Computed values

r2SCAN predicts that Na2Ba2UO2S4 (P-1) has an E_f of -2.33 eV atom⁻¹.

r2SCAN+rVV10 predicts that Sc2SeS2 (1 3 1) (C2/m) has a semi-local DFT ionization potential (IP) of 5.45 eV and an electron affinity at the semilocal level of 4.56 eV.

r2SCAN+rVV10 gives AgZnF5 (P-1) an E_f of -1.79 eV atom⁻¹.

LDA predicts that Pr2FeAl4Si2 (I4/mmm) has a density of 4.99 g/cm^3 and a density of states at the Fermi level of 0.61 per eV per atom.

r2SCAN+rVV10 gives Ba2Ge2H (Pmmn) a net magnetic moment μ of 0.06 Bohr magnetons per atom.

vdW-DF3-opt2 predicts that CsIrP (P4/nmm) has a net magnetic moment μ of 0.00 Bohr magnetons per atom.

r2SCAN+rVV10 gives half-Heusler ThRhSb a density of 10.18 g/cm^3, a formation energy ΔEcp relative to the most competing phases of -100 meV per atom and an energy of cohesion of 6.15 eV atom⁻¹.

r2SCAN predicts that a hydrogen interstitial in LuOs2BeC (Cmcm) has an interstitial hydrogen binding energy of -0.56 eV, a V(host + one H atom) − V(host) of 2.2 Å^3 and a H-induced change in net cell magnetic moment (one atom added) of 0.00 μB.

HSE06 predicts that defect chalcopyrite zinc gallium selenide has a calculated minimum direct band gap of 2.57 eV. Measurements on it find a band gap of 2.2 eV (defect chalcopyrite, 298 K, approximate).

r2SCAN gives Sr2ZnO2Cl2 (I4/mmm) an ionisation energy of a hydrogen-like donor of 68.78 meV, an effective Bohr radius of a hydrogenic donor of 9.6 Å and a static permittivity εs in the screened Coulomb potential of a point charge of 11.1.

the study of doping limits (r2SCAN, against HSE06's band edges) gives chalcopyrite CaGeN2 a CBM energy minus n-type Fermi-level pinning energy of 1.42 eV.

DD-r2SCANH with spin-orbit coupling predicts that Sr3Sc2O5Br2 (I4/mmm) has a difference between the lowest direct and fundamental band gaps (E_dir − Eg) in DD-r2SCANH of 0.16 eV.